According to r²SCAN, Bi2Te2O7 (C2/m, no. 12) has a shortest Te–neighbor distance in the first coordination shell of 1.897 angstrom and a first-shell Te bond distance (max.) of 2.219 angstrom. According to HSE, ordered Cd0.75Zn0.25Se0.75Te0.25 (Cm, no. 8) has a shortest Te–neighbor distance in the first coordination shell of 2.650 angstrom and a first-shell Te bond distance (max.) of 2.807 angstrom. According to r²SCAN, ordered CuAlSe0.5S0.5Te (C2, no. 5) has a shortest Te–neighbor distance in the first coordination shell of 2.564 angstrom and a first-shell Te bond distance (max.) of 2.599 angstrom. At the HSE level, ordered Cd0.25Zn0.75Se0.75Te0.25 (Cm, no. 8) shows a shortest Te–neighbor distance in the first coordination shell of 2.603 angstrom and a first-shell Te bond distance (max.) of 2.741 angstrom. At the r²SCAN level, CuAlSTe (Cc, no. 9) shows a shortest Te–neighbor distance in the first coordination shell of 2.587 angstrom and a first-shell Te bond distance (max.) of 2.616 angstrom. According to r²SCAN+D3(BJ), Nb3SeTe8 (C2/m, no. 12) has a shortest Te–neighbor distance in the first coordination shell of 2.738 angstrom and a first-shell Te bond distance (max.) of 2.965 angstrom. At the HSE level, Zn4SSeTe2 (Cm) shows a shortest Te–neighbor distance in the first coordination shell of 2.590 angstrom and a first-shell Te bond distance (max.) of 2.663 angstrom. At the r²SCAN+D3(BJ) level, InAlSe2Te (Cm, no. 8) shows a shortest Te–neighbor distance in the first coordination shell of 2.804 angstrom and a first-shell Te bond distance (max.) of 2.866 angstrom. At the r²SCAN+D3(BJ) level, In2Te5 (C2/m, no. 12) shows a shortest Te–neighbor distance in the first coordination shell of 2.741 angstrom and a first-shell Te bond distance (max.) of 3.043 angstrom. At the r²SCAN level, ordered AcLuTe2.5S0.5 (Cm, no. 8) shows a shortest Te–neighbor distance in the first coordination shell of 2.949 angstrom and a first-shell Te bond distance (max.) of 3.598 angstrom. At the r²SCAN level, Ag3NbS2TeSe (Cm) shows a shortest Te–neighbor distance in the first coordination shell of 2.737 angstrom and a first-shell Te bond distance (max.) of 2.754 angstrom. According to r²SCAN, ordered Cs2CaTe1.5S0.5 (Cm, no. 8) has a shortest Te–neighbor distance in the first coordination shell of 3.046 angstrom and a first-shell Te bond distance (max.) of 3.079 angstrom.